Computed values

Formula  System  Theory  Remark  Normal component of stress at 18% extension [GPa]
the Σ9 (221)[1-10] symmetric tilt grain boundary in fcc Cu  pulled along its normal at 0 K with the lateral lattice held, 80-site bicrystal 5.1 Å across at its narrowest with boundaries 12 Å apart, 450 eV cutoff, strain counted from the clean bicrystal's length, tension positive  r²SCAN  not fully relaxed  12.0